Calculations on hexagonal Rb$_{2}$NbVS$_{4}$ (P$\bar{6}$m2, no. 187) with PBEsol yield a bulk modulus of 75 GPa.
With PET-OMat-S (machine-learned potential), we obtain for fcc cobalt a bulk modulus of 169 GPa. When it is measured, the bulk modulus is 187 GPa (fcc).
With SevenNet-l3i5+D3(BJ) (machine-learned potential), we obtain for monoclinic K$_{4}$ThS$_{4}$ (C2/m, no. 12) a bulk modulus of 27 GPa.
With PET-OMAD-S+D3(BJ) (machine-learned potential), we obtain for AlS (P-3m1) a bulk modulus of 39 GPa.
With PBEsol, we obtain for hexagonal NbAlCo (P6$_{3}$/mmc, no. 194) a bulk modulus of 191 GPa.
Calculations on tetragonal Ca$_{4}$PSe$_{2}$Cl (I4/mmm, no. 139) with HSE06 yield a bulk modulus of 46 GPa.
Calculations on Pd2Sn (P63/mmc) with PET-OMat-S (machine-learned potential) yield a bulk modulus of 135 GPa.
With LDA, we obtain for hexagonal RbZnP (P$\bar{6}$m2, no. 187) a bulk modulus of 45 GPa.
Calculations on CS2 (P42/mnm) (at 1.5 GPa) with PET-MAD-S 1.6+D3(BJ) (machine-learned potential) yield a bulk modulus of 15 GPa.
With SevenNet-0 (machine-learned potential), we obtain for orthorhombic Hf$_{2}$SnGeO$_{8}$ (Pmmm, no. 47) a bulk modulus of 187 GPa.
With PET-OMat-S (machine-learned potential), we obtain for FeCo2PdN (P4/mmm) a bulk modulus of 198 GPa.
Calculations on rhombohedral ZnGd$_{3}$O (R$\bar{3}$m, no. 166) with SevenNet-0 (machine-learned potential) yield a bulk modulus of 89 GPa.
Calculations on monoclinic Ti$_{4}$Mo$_{3}$ (Cm, no. 8) with PET-MAD-S 1.6 (machine-learned potential) yield a bulk modulus of 145 GPa.
With PET-OMat-S (machine-learned potential), we obtain for monoclinic Y$_{2}$Ni$_{2}$Ga$_{3}$ (C2/m, no. 12) a bulk modulus of 90 GPa.
Calculations on hexagonal Mg$_{3}$InN$_{3}$ (P6$_{3}$/mmc, no. 194) with PBEsol yield a bulk modulus of 93 GPa.
Calculations on PbH3Br (Cmc21) with LDA yield a bulk modulus of 18 GPa.
With PBEsol, we obtain for tetragonal LuPt$_{2}$Ni (P4/mmm, no. 123) a bulk modulus of 191 GPa.
Calculations on Ti2Nb7 (C2/m) (at 2 GPa) with MACE-MPA-0 (machine-learned potential) yield a bulk modulus of 149 GPa.
With SevenNet-0 (machine-learned potential), we obtain for monoclinic Pb$_{2}$LaBiO$_{6}$ (C2/m, no. 12) a bulk modulus of 99 GPa.
With r2SCAN, we obtain for cubic K2SnCl6 (Fm-3m) a bulk modulus of 17 GPa. Measurements on it find a bulk modulus of 14.3 GPa.
Calculations on rhombohedral Ag$_{3}$Al$_{4}$ (R$\bar{3}$m, no. 166) with PET-OMAD-S (machine-learned potential) yield a bulk modulus of 95 GPa.
Calculations on rhombohedral Hf$_{2}$GaAl$_{3}$ (R$\bar{3}$m, no. 166) with PBEsol yield a bulk modulus of 125 GPa.
Calculations on Cs₃K₂RbSb₂ (P3m1, no. 156) with PET-MAD-S 1.6 (machine-learned potential) yield a bulk modulus of 10 GPa.
With PET-OMat-S (machine-learned potential), we obtain for orthorhombic NiCuSn$_{8}$ (C222, no. 21) a bulk modulus of 43 GPa.